DFT results

[rev-vdW-DF2] the reaction cyclo[C(O)CH2CHCHCHCHCHCH]* + O* → cyclo[C(O)CHCHCHCHCHCHCH]* + OH* on Cu(111): length of the breaking C-H bond in the transition state = 1.27 Å, d(H–O) at the transition state for the incipient bond = 1.35 Å, imaginary frequency of the transition state (magnitude, rigid slab) = 954 cm^-1, net adsorbate charge at the transition state from Bader analysis = -1.49 e, ZPE difference between transition state and initial state = -0.13 eV
[r2SCAN+rVV10] free-standing θ-Al2O3(100) slab (C2/m) with 6 cation layers, indexing cell: 11.8 × 2.9 × 5.6 Å, in-plane lattice: relaxed, reference area: as cut, surfaces: bare (remark: not checked against measurements): average cation Bader charge in cation layer 1 from the surface (averaged over both surfaces) = 2.50 e, average cation Bader charge in cation layer 2 from the surface (averaged over both surfaces) = 2.50 e, average cation Bader charge in cation layer 3 from the surface (averaged over both surfaces) = 2.50 e
[HSE06-D3(BJ)//r2SCAN+rVV10 with a ωB97M-V cluster correction] otherwise Cl-covered Si(001)-2×1 with rebonded SB steps, reaction Cl* + H* → HCl(g) (recombinative desorption) at two neighbouring rebonded atoms at a step's foot (Si-Cl and Ge-H), 4.73 nm² cell (remark: r2SCAN+rVV10 missed its lab check on barriers; the saddle may be that of another motion): ΔE‡ = 2.44 eV, backward barrier from the adsorbed products = 0.06 eV
[r2SCAN+rVV10] clean Si(100)-p(2×2) surface with asymmetric dimers, Cl atom (bonded to Zr, and to Si of the surface; one of 2 alike) of intact adsorbed ZrCl4, adsorbed at an areal density of 0.85/nm² (remark: partly dissociated, with a bond stretched by over 18%; at best metastable, as a reacted form is lower): r(Cl-Zr) = 2.76 Å, Cl(adsorbate)-Si(surface) bond distance = 2.18 Å, height above the topmost non-hydrogen atom of the adsorbate-free surface = 1.7 Å
[binary-encounter-Bethe (BEB) theory on Hartree-Fock orbitals with an ωB97M-V threshold] gaseous Ir(allyl)2, name: bis(allyl)iridium (remark: not checked against measurements; its ionization threshold is unsure; Hartree-Fock's electronic state may differ from DFT's): maximum total electron ionization cross section σ_max = 21.0 Å², electron ionization (EI) cross-section peak energy = 73 eV
[transition-state theory on r2SCAN+rVV10] amorphous TiO2 with 4.1 OH per nm², ethanol adsorbed, 1.46 nm² cell (remark: not checked against measurements; one patch of a glass that a learned potential made): Arrhenius activation energy of molecular desorption at 250 °C = 1.13 eV, log10 A (s⁻¹), molecular desorption, 250 °C = 17.7, log10 of the molecular desorption rate constant in s⁻¹ at 150 °C = 4.1, log10 of the molecular desorption rate constant in s⁻¹ at 250 °C = 6.7, log10 of the molecular desorption rate constant in s⁻¹ at 350 °C = 8.5, log10 of the molecular desorption rate constant in s⁻¹ at 450 °C = 9.7
[HSE06 on r2SCAN+rVV10 geometries] wurtzite AlN in which Zn replaces 6.25% of the cations and 2.08% of the N sites are left vacant for charge compensation, zero stress, single Al45Zn3N47 SQS, lowest-energy unconstrained switching path found, 48 f.u. reversed: theoretical E_gap (at the transition state) = 2.29 eV
[transition-state theory on HSE06-D3(BJ)//r2SCAN+rVV10] amorphous SiO2 with 4.1 OH/nm², dimethylbis(methylcyclopentadienyl)hafnium adsorbed on a full inhibitor layer of acetic acid (bound by AcOH + OH* → C2H3O2* + H2O; 3.4 per nm²), less one molecule per cell,, lateral cell area 1.45 nm², under 10 Pa of gas (remark: not checked against measurements; one patch of a glass that a learned potential made; the slab has a lower form; with estimated vibrations): base-10 logarithm of the equilibrium fractional coverage of the intact adsorbate at 250 °C, without reactions = -7.2